First-principles data

- Ru₂As₃P in Pm, ε_biax = +1.2% in the (001) plane: GGA-PBEsol strain energy 5.223 meV/atom, ⟨σ_∥⟩ (tension positive) 4.519 GPa
- tetragonal SrTiO3 in I4/mcm, +1.5% biaxial strain in the (110) plane, other dimensions held: GGA-PBEsol strain energy 6.943 meV/atom, ⟨σ_∥⟩ (tension positive) 6.222 GPa
- YCo₃ in R-3m, uniaxial [0001] strain of +0.8%: MACE-MPA-0 (machine-learned potential) strain energy 0.442 meV/atom, longitudinal stress in uniaxial tension (+) or compression (−) 1.209 GPa
- σ-Ta₂Al in P4₂/mnm, uniaxial [100] strain of -0.5%: PET-MAD-S 1.6 (machine-learned potential) strain energy 0.349 meV/atom, longitudinal stress in uniaxial tension (+) or compression (−) -1.320 GPa
- MnPt₆In in P4/mmm, under +5.4% shear between [110] and [001]: PET-OMat-S (machine-learned potential) strain energy 10.30 meV/atom, tangential stress 3.913 GPa
- Sc2MnNi3 in Cmmm, +1.6% uniaxial strain along [001]: MACE-MPA-0 (machine-learned potential) strain energy 0.957 meV/atom, longitudinal stress in uniaxial tension (+) or compression (−) 1.325 GPa
- scheelite ZrGeO₄, ε_biax = -1.5% in the (001) plane: rigid-ion Morse (force field) strain energy 9.327 meV/atom, ⟨σ_∥⟩ (tension positive) -9.695 GPa
- TiRuSi in Pnma, uniaxial [010] strain of -2%: r2SCAN+D3(BJ) strain energy 2.396 meV/atom, longitudinal stress in uniaxial tension (+) or compression (−) -2.781 GPa
- TaMoNiAl in F-43m, under uniaxial strain of +1.5% in the [001] direction, other dimensions fixed: SevenNet-0 (machine-learned potential) strain energy 2.256 meV/atom, longitudinal stress in uniaxial tension (+) or compression (−) 3.182 GPa
- BiOI, ultrathin sheet, isotropic in-plane strain of +2.25%: SevenNet-0 (machine-learned potential) strain energy 8.137 meV/atom, mean in-plane stress (σ_xx + σ_yy)/2 (negative in compression) 2.059 N/m
- V₃Co in Pm-3n, uniaxial [110] strain of +1%: HSE03 strain energy 1.070 meV/atom, longitudinal stress in uniaxial tension (+) or compression (−) 2.867 GPa
- β-Y₂NCl₃ in C2/m, under uniaxial strain of +2.4% in the [010] direction, other dimensions fixed: PET-OMAD-S (machine-learned potential) strain energy 3.705 meV/atom, longitudinal stress in uniaxial tension (+) or compression (−) 2.175 GPa
- rhombohedral LaGaO₃, under +1.8% shear between [0001] and [1-100]: r²SCAN strain energy 1.006 meV/atom, tangential stress 1.482 GPa
- In5C3N in P63mc, +1.5% biaxial strain in the (10-10) plane: r²SCAN strain energy 3.870 meV/atom, ⟨σ_∥⟩ (tension positive) 2.564 GPa
- Mn₂FeAs in F-43m, uniaxial [111] strain of +1%: SevenNet-0 (machine-learned potential) strain energy 0.442 meV/atom, longitudinal stress in uniaxial tension (+) or compression (−) 1.198 GPa
- Cs₂RbNbOF₅ in I4mm, (100) in-plane biaxial strain of +2%, no out-of-plane cell relaxation: SevenNet-0 (machine-learned potential) strain energy 2.668 meV/atom, ⟨σ_∥⟩ (tension positive) 0.904 GPa
- Ti₄AlN₃ in P6₃/mmc, ε_biax = +1% in the (10-10) plane: GGA-PBEsol strain energy 2.895 meV/atom, ⟨σ_∥⟩ (tension positive) 4.333 GPa
- RuIrNi₂Al₄ in Pmm2, ε_biax = +0.75% in the (001) plane: GGA-PBEsol strain energy 1.667 meV/atom, ⟨σ_∥⟩ (tension positive) 2.793 GPa
- XeC₂O₄F₂ in C2/m, ε_biax = -4.5% in the (100) plane: rVV10 strain energy 3.285 meV/atom, ⟨σ_∥⟩ (tension positive) -0.721 GPa
- ZrCd₂ in I4₁/amd, ε_biax = -2.25% in the (001) plane: PET-OMAD-S (machine-learned potential) strain energy 7.827 meV/atom, ⟨σ_∥⟩ (tension positive) -2.853 GPa
- Co₅Ni₄ in I4/mmm, under +0.75% shear between [001] and [110]: PET-OMat-S (machine-learned potential) strain energy 0.258 meV/atom, tangential stress 1.025 GPa
- MnAu₂Ag₆ in P-1, uniaxial [100] strain of +2%: SevenNet-l3i5 (machine-learned potential) strain energy 0.699 meV/atom, longitudinal stress in uniaxial tension (+) or compression (−) 0.651 GPa
- Hf₂ZrCo in Cmc2₁, under uniaxial strain of -2.4% in the [100] direction, other dimensions fixed: PET-MAD-S 1.6 (machine-learned potential) strain energy 6.244 meV/atom, longitudinal stress in uniaxial tension (+) or compression (−) -4.387 GPa
- UVC₂ in Pnma, uniaxial [001] strain of +0.75%: PET-OMat-S (machine-learned potential) strain energy 0.628 meV/atom, longitudinal stress in uniaxial tension (+) or compression (−) 2.290 GPa
- S in P3₂21, ε_biax = +3% in the (11-20) plane: MACE-MPA-0+D3(BJ) (machine-learned potential) strain energy 6.870 meV/atom, ⟨σ_∥⟩ (tension positive) 1.360 GPa
- Ag4WO5 in I4/m, +1% biaxial strain in the (001) plane: r²SCAN strain energy 0.702 meV/atom, ⟨σ_∥⟩ (tension positive) 1.174 GPa
- ZnTl₃AsSe₄ in P1, ε_biax = +0.5% in the (001) plane: r²SCAN strain energy 0.206 meV/atom, ⟨σ_∥⟩ (tension positive) 0.268 GPa
- rock-salt InN, ε_biax = -2.4% in the (001) plane: GGA-PBEsol strain energy 15.51 meV/atom, ⟨σ_∥⟩ (tension positive) -8.553 GPa
- Sc₂S₂Se in Immm, under +3% shear between [001] and [100]: PET-MAD-S 1.6 (machine-learned potential) strain energy 2.797 meV/atom, tangential stress 1.317 GPa
- wurtzite-stannite MgCu₂SiSe₄, ε_biax = +3% in the (010) plane: MACE-MPA-0 (machine-learned potential) strain energy 10.28 meV/atom, ⟨σ_∥⟩ (tension positive) 2.431 GPa
- LiIn₅S₄Se₄ in P-42m, uniaxial [110] strain of -1%: GGA-PBEsol strain energy 0.588 meV/atom, longitudinal stress in uniaxial tension (+) or compression (−) -0.614 GPa
- Ba₂HfOS₃ in Immm, ε_biax = +1% in the (001) plane: SevenNet-0 (machine-learned potential) strain energy 2.568 meV/atom, ⟨σ_∥⟩ (tension positive) 1.637 GPa